Simulation summary

Crystal & Space group & Theory & Bulk modulus B$_0$ [GPa] & experiment \\
\hline
Cs3FBr2 & P-3m1 & PBEsol & 15 & - \\
Ta$_2$WN$_3$ & R32, no. 155 & PET-OMAD-S (machine-learned potential) & 337 & - \\
Pt$_5$AlGe & P4/mmm, no. 123 & HSE06 & 225 & - \\
RbKTe$_5$ & Cm, no. 8 & r2SCAN & 16 & - \\
beryllium oxide & F$\bar{4}$3m, no. 216 & AFQMC & 229 & BeO (wurtzite, P63mc): bulk modulus = 224 GPa \\
In$_3$P$_2$As & P$\bar{4}$m2, no. 115 & PBEsol & 63 & - \\
Cu$_2$HgSiS$_2$Se$_2$ & Fmm2, no. 42 & PBEsol & 76 & - \\
Rh$_2$PtCoAl$_4$ & R$\bar{3}$m, no. 166 & PBEsol & 201 & - \\
Nb$_2$VRh & P4/mmm, no. 123 & PBEsol & 217 & - \\
HgAl4As4Se & R3m & PET-OMAD-S+D3(BJ) (machine-learned potential) & 69 & - \\
Hf$_4$RuAl & I422, no. 97 & PBEsol & 135 & - \\
yttrium niobate & P2$_1$/c, no. 14 & PBEsol & 180 & - \\